Computed values

DFT (PBEsol) predicts that a nanosheet of MoW₃Se₆Te₂ (+1% uniaxial strain in its plane, at right angles to a shortest lattice vector) (remark: doubtful) has an E_vac − E_CBM of 3.5 eV.